MgMn$_2$Fe$_2$(PO$_4$)$_4$ (space group Pm)
functional: r²SCAN+U
density of states at the Fermi level: 0.21 per eV per atom

La$_3$Nb$_2$N$_6$ (space group I4/mmm)
functional: r2SCAN
volume-specific absorption cross-section σ$_{abs}$/V of a small sphere in H₂O (400–700 nm): 5.1 μm²/μm³
volume-specific absorption cross-section σ$_{abs}$/V of a small sphere in H₂O (700–1350 nm): 8.8 μm²/μm³